Computed values

a-SiO2 with an OH site density of 4.1 sites/nm², (1-ethyl-1,4-cyclohexadiene)(ethylbenzene)ruthenium adsorbed on a full inhibitor layer of bis(dimethylamino)dimethylsilane (bound by SiMe2(NMe2)2 + H* → SiC4H12N* + C2H7N; 2.1 per nm²), less one molecule per cell,, 1.45 nm² cell, gas at 10 Pa by transition-state theory on optB88-vdW//r²SCAN+rVV10 (remark: not checked against measurements; one patch of a glass that a learned potential made; the reference layer relaxed to a lower form; the slab has a lower form; with estimated vibrations) -> log10 θeq of the intact molecule at 250 °C, neglecting reactions -2.4
clean W(110) surface, HfCl4 adsorbed on a full inhibitor layer of benzaldehyde (bound by benzaldehyde → C7H5O* + ½ H2; 2.0 per nm²), less one molecule per cell,, 1.48 nm² cell, gas at 10 Pa by transition-state theory on r²SCAN+rVV10 (remark: not checked against measurements; with estimated vibrations) -> log10 θeq of the intact molecule at 250 °C, neglecting reactions 0.0
a-Si3N4 with 4.3 NH2/nm² and 4.3 NH/nm², bis(ethylcyclopentadienyl)ruthenium adsorbed on a full inhibitor layer of butyltrihydroxysilane (bound by Si(nBu)(OH)3 + NH2* → SiC4H11O3* + NH3; 3.4 per nm²), less one molecule per cell,, 1.16 nm² cell, gas at 10 Pa by transition-state theory on ωB97M-V//r²SCAN+rVV10 (remark: not checked against measurements; one patch of a glass that a learned potential made; the reference layer relaxed to a lower form; the slab has a lower form; with estimated vibrations) -> log10 θeq of the intact molecule at 250 °C, neglecting reactions -1.6
clean Ru(0001) surface, RuO4 adsorbed on a full inhibitor layer of trimethoxy(propyl)silane (bound by Si(nPr)(OMe)3 → SiC6H15O3* + ½ H2; 1.9 per nm²), less one molecule per cell,, 1.57 nm² cell, gas at 10 Pa by transition-state theory on r²SCAN+rVV10 (remark: not checked against measurements; with estimated vibrations) -> log10 θeq of the intact molecule at 250 °C, neglecting reactions 0.0